DFT results

Ta (space group Im$\bar{3}$m), W replacing Ta at a ⟨100⟩ dislocation of edge character, slip vector ⟨100⟩ on (011), line sense along ⟨011⟩, one defect per 9.3 Å of dislocation length by PBEsol -> d$_{NN}$(W) at the dislocation core 2.62 Å, Löwdin atomic charge of W at the dislocation core 0.06 e, distance of the lowest-energy site from the dislocation core centre 1.2 Å, ΔV/V (Voronoi) of its most favorable site in the clean core -9.6 %
outward H diffusion at the (0001) facet of ferromagnetic Co, H loading 14.7 atoms/nm² (7 per cell), one atom—the most weakly bound—moving from its preferred site 2.15–4.3 Å deep to its preferred site ≤ 2.15 Å deep, rest of the layer on the surface, without tunneling by rev-vdW-DF2 + harmonic transition-state theory (remark: not checked against measurements) -> log₁₀(k/s⁻¹) at 200 °C 6.2, log₁₀(k/s⁻¹) at 300 °C 7.4, log₁₀(k/s⁻¹) at 400 °C 8.2
Hf$_2$Si$_2$O$_5$N$_2$ with an amorphous structure, one triplet O2 molecule, bottleneck of one cell, d(center–nearest atom) = 1.23 Å in the unperturbed host, guest–host d$_{min}$ = 2.16 Å for O···Hf by PBE0-D3(BJ) on r2SCAN+rVV10 geometries (remark: not checked against measurements; a learned potential made the glass; bonds of the glass change; the search can miss sites where the gas takes an electron or reacts; for the intact gas, which may also react with the glass; what the saddle joins is unconfirmed; the gas is partly an ion, which semilocal DFT favours; some of the gas's spin passes to the glass; the top is approximate, as no saddle converged) -> permeation barrier (highest point on the lowest-barrier path through the glass, relative to the free gas) 2.96 eV, diffusion activation energy E$_D$ (maximum along the most favourable pathway through the glass, measured from the most stable site) 2.87 eV
β-N$_4$Si$_3$, H$_{i}$–V$_{N}$, on N bonded to 3 Si at 1.74 Å on average, magnetization 0 μB per cell at charge 0 and 1 μB per cell at charge -1, not the lowest-energy form at charge 0 by r2SCAN (remark: one charge is never the lowest (negative U); such barriers missed their lab check, and real ones can be far lower) -> Marcus activation energy for electron capture by the defect in charge state 0 0.03 eV, classical hole capture barrier at charge -1 from the configuration coordinate diagram 1.85 eV, non-radiative hole-capture barrier by Marcus theory, starting from charge state -1 0.57 eV